r²SCAN predicts that tantalum nitride [I41md] has an energy above the convex hull of 60 meV per atom, a cohesive energy per atom of 7.67 eV per atom, a density of 15.02 g/cm^3 and a DFT+SOC formation energy of -1.294 eV per atom. Measurements on TaN (hexagonal, P-62m) find a cohesive energy of 7.8 eV per atom (atomization enthalpy at 298 K, thermochemical cycle). Measurements on TaN (phase not stated) find a formation enthalpy of -252.3 kJ/mol (298 K). Measurements on TaN (ε, hexagonal, P-62m) find a density of 13800 kg/m³. r²SCAN + spin-orbit coupling gives n-type conduction in rock-salt strontium telluride a thermoelectric power at 600 K and a carrier density of 1e+18 cm⁻³ of -572 μV/K, a thermoelectric power at 600 K and a carrier density of 1e+19 cm⁻³ of -375 μV/K, a thermoelectric power at 600 K and a carrier density of 1e+20 cm⁻³ of -187 μV/K and a thermoelectric power at 600 K and a carrier density of 1e+21 cm⁻³ of -56 μV/K. r²SCAN+rVV10 predicts that K2PtI4Cl2 [C2/m] has a heat of formation of -1.07 eV per atom. HSE06 + spin-orbit coupling gives valence-band holes in Zn2Sn2Sb3P [C2] a thermoelectric power at 600 K and a carrier density of 1e+18 cm⁻³ of 448 μV/K, a thermoelectric power at 600 K and a carrier density of 1e+19 cm⁻³ of 269 μV/K and a thermoelectric power at 600 K and a carrier density of 1e+20 cm⁻³ of 132 μV/K.